Computed values

Q: What does r2SCAN+rVV10 give for the reaction Na-O + H2O → Na-OH + H-O of one molecule with one Na-O bond in Na<sub>2</sub>Si<sub>2</sub>O<sub>5</sub> glass (at one 2.33 Å bond picked as typical, with the attacked Na bonded to 5 O, and the leaving O to 1 Si and 3 Na at angles of 94°, 101° and 113° to the bond, in the product) (remark: a learned potential made the glass; other bonds change too; the attacked bond doesn't fully break)?
A: The distance from the attacked Na to the leaving O is 2.48 Å, the distance from the attacked Na to the molecule's O is 2.16 Å, the distance from the molecule's O to the transferred H is 4.03 Å and the distance from the leaving O to the transferred H is 0.98 Å.